Calculated properties

According to r²SCAN + SOC, electrons in S<sub>3</sub>Zr [P2<sub>1</sub>/m, monoclinic] has a Seebeck coefficient (1e+18 cm⁻³ doping, 900 K) of -660 μV K⁻¹, a Seebeck coefficient (1e+19 cm⁻³ doping, 900 K) of -463 μV K⁻¹, a Seebeck coefficient (1e+20 cm⁻³ doping, 900 K) of -269 μV K⁻¹ and a Seebeck coefficient (1e+21 cm⁻³ doping, 900 K) of -124 μV K⁻¹.
At the HSE06 + SOC level, holes in BaFGaO<sub>4</sub>Sr<sub>2</sub> [I4/mcm, tetragonal] shows a Seebeck coefficient (1e+18 cm⁻³ doping, 900 K) of 823 μV K⁻¹, a Seebeck coefficient (1e+19 cm⁻³ doping, 900 K) of 624 μV K⁻¹, a Seebeck coefficient (1e+20 cm⁻³ doping, 900 K) of 426 μV K⁻¹ and a Seebeck coefficient (1e+21 cm⁻³ doping, 900 K) of 230 μV K⁻¹.
At the r²SCAN + SOC level, electrons in MgHg3S4 [P-43m] (remark: The undoped crystal's own electrons and holes change the coefficient by 10 μV/K or more up to 10¹⁸ per cm³ at 900 K, and the second set's often at heavier doping and lower temperature too. Those values hang on the gap, and on giving electrons and holes the same relaxation time. r2SCAN usually makes a gap too narrow. HSE06 gives these bands a gap of 1.36 eV) shows a Seebeck coefficient (1e+18 cm⁻³ doping, 900 K) of -341 μV K⁻¹, a Seebeck coefficient (1e+19 cm⁻³ doping, 900 K) of -190 μV K⁻¹ and a Seebeck coefficient (1e+20 cm⁻³ doping, 900 K) of -71 μV K⁻¹.
At the r²SCAN + SOC level, holes in Cd<sub>4</sub>Se<sub>3</sub>Te [Pmm2, orthorhombic] (remark: The undoped crystal's own electrons and holes change the coefficient by 10 μV/K or more up to 10¹⁸ per cm³ at 900 K, and the second set's often at heavier doping and lower temperature too. Those values hang on the gap, and on giving electrons and holes the same relaxation time. r2SCAN usually makes a gap too narrow. HSE06 gives these bands a gap of 1.16 eV) shows a Seebeck coefficient (1e+18 cm⁻³ doping, 900 K) of 438 μV K⁻¹, a Seebeck coefficient (1e+19 cm⁻³ doping, 900 K) of 434 μV K⁻¹, a Seebeck coefficient (1e+20 cm⁻³ doping, 900 K) of 246 μV K⁻¹ and a Seebeck coefficient (1e+21 cm⁻³ doping, 900 K) of 92 μV K⁻¹.
At the HSE06 + SOC level, electrons in cubic BaBiO3 [Fm-3m] shows a Seebeck coefficient (1e+18 cm⁻³ doping, 900 K) of -55 μV K⁻¹, a Seebeck coefficient (1e+19 cm⁻³ doping, 900 K) of -83 μV K⁻¹ and a Seebeck coefficient (1e+20 cm⁻³ doping, 900 K) of -150 μV K⁻¹.
At the HSE06 + SOC level, holes in CdHg<sub>2</sub>STe<sub>2</sub> [Cmc2<sub>1</sub>, orthorhombic] shows a Seebeck coefficient (1e+18 cm⁻³ doping, 900 K) of -134 μV K⁻¹, a Seebeck coefficient (1e+19 cm⁻³ doping, 900 K) of 382 μV K⁻¹, a Seebeck coefficient (1e+20 cm⁻³ doping, 900 K) of 250 μV K⁻¹ and a Seebeck coefficient (1e+21 cm⁻³ doping, 900 K) of 92 μV K⁻¹.
According to r²SCAN + SOC, electrons in YAlTeO6 [P-31c] has a Seebeck coefficient (1e+18 cm⁻³ doping, 900 K) of -641 μV K⁻¹, a Seebeck coefficient (1e+19 cm⁻³ doping, 900 K) of -444 μV K⁻¹, a Seebeck coefficient (1e+20 cm⁻³ doping, 900 K) of -263 μV K⁻¹ and a Seebeck coefficient (1e+21 cm⁻³ doping, 900 K) of -131 μV K⁻¹.
At the r²SCAN + SOC level, holes in CdMgSSe [P3m1, trigonal] shows a Seebeck coefficient (1e+18 cm⁻³ doping, 900 K) of 663 μV K⁻¹, a Seebeck coefficient (1e+19 cm⁻³ doping, 900 K) of 466 μV K⁻¹, a Seebeck coefficient (1e+20 cm⁻³ doping, 900 K) of 275 μV K⁻¹ and a Seebeck coefficient (1e+21 cm⁻³ doping, 900 K) of 125 μV K⁻¹.
At the HSE06 + SOC level, holes in AgBaF<sub>6</sub>Sc [P-31c, trigonal] (remark: The holes are so heavy that they may hop rather than move in bands, which the calculation assumes) shows a Seebeck coefficient (1e+18 cm⁻³ doping, 900 K) of 873 μV K⁻¹, a Seebeck coefficient (1e+19 cm⁻³ doping, 900 K) of 674 μV K⁻¹, a Seebeck coefficient (1e+20 cm⁻³ doping, 900 K) of 476 μV K⁻¹ and a Seebeck coefficient (1e+21 cm⁻³ doping, 900 K) of 274 μV K⁻¹.
According to HSE06 + SOC, holes in Ba<sub>3</sub>O<sub>9</sub>SrTa<sub>2</sub> [P-3m1, trigonal] has a Seebeck coefficient (1e+18 cm⁻³ doping, 900 K) of 853 μV K⁻¹, a Seebeck coefficient (1e+19 cm⁻³ doping, 900 K) of 655 μV K⁻¹, a Seebeck coefficient (1e+20 cm⁻³ doping, 900 K) of 456 μV K⁻¹ and a Seebeck coefficient (1e+21 cm⁻³ doping, 900 K) of 258 μV K⁻¹.
At the HSE06 + SOC level, holes in BeF<sub>3</sub>H<sub>4</sub>N [P2<sub>1</sub>/c, monoclinic] (remark: The holes are so heavy that they may hop rather than move in bands, which the calculation assumes) shows a Seebeck coefficient (1e+18 cm⁻³ doping, 900 K) of 893 μV K⁻¹, a Seebeck coefficient (1e+19 cm⁻³ doping, 900 K) of 695 μV K⁻¹, a Seebeck coefficient (1e+20 cm⁻³ doping, 900 K) of 496 μV K⁻¹ and a Seebeck coefficient (1e+21 cm⁻³ doping, 900 K) of 298 μV K⁻¹.
According to r²SCAN + SOC, electrons in scheelite LuNbO<sub>4</sub> has a Seebeck coefficient (1e+18 cm⁻³ doping, 900 K) of -845 μV K⁻¹, a Seebeck coefficient (1e+19 cm⁻³ doping, 900 K) of -646 μV K⁻¹, a Seebeck coefficient (1e+20 cm⁻³ doping, 900 K) of -448 μV K⁻¹ and a Seebeck coefficient (1e+21 cm⁻³ doping, 900 K) of -249 μV K⁻¹.
At the HSE06 + SOC level, electrons in MgO<sub>2</sub>Zn [I-42d, tetragonal] shows a Seebeck coefficient (1e+18 cm⁻³ doping, 900 K) of -492 μV K⁻¹, a Seebeck coefficient (1e+19 cm⁻³ doping, 900 K) of -296 μV K⁻¹ and a Seebeck coefficient (1e+20 cm⁻³ doping, 900 K) of -124 μV K⁻¹.
According to HSE06 + SOC, electrons in triclinic As<sub>3</sub>Ca<sub>5</sub>FO<sub>12</sub> apatite has a Seebeck coefficient (1e+18 cm⁻³ doping, 900 K) of -542 μV K⁻¹, a Seebeck coefficient (1e+19 cm⁻³ doping, 900 K) of -345 μV K⁻¹ and a Seebeck coefficient (1e+20 cm⁻³ doping, 900 K) of -162 μV K⁻¹.
According to HSE06 + SOC, electrons in Li2TiSiO5 [P4/nmm] has a Seebeck coefficient (1e+18 cm⁻³ doping, 900 K) of -804 μV K⁻¹, a Seebeck coefficient (1e+19 cm⁻³ doping, 900 K) of -606 μV K⁻¹, a Seebeck coefficient (1e+20 cm⁻³ doping, 900 K) of -408 μV K⁻¹ and a Seebeck coefficient (1e+21 cm⁻³ doping, 900 K) of -212 μV K⁻¹.
According to HSE06 + SOC, electrons in F<sub>7</sub>PSn [P1, triclinic] has a Seebeck coefficient (1e+18 cm⁻³ doping, 900 K) of -720 μV K⁻¹, a Seebeck coefficient (1e+19 cm⁻³ doping, 900 K) of -522 μV K⁻¹, a Seebeck coefficient (1e+20 cm⁻³ doping, 900 K) of -326 μV K⁻¹ and a Seebeck coefficient (1e+21 cm⁻³ doping, 900 K) of -146 μV K⁻¹.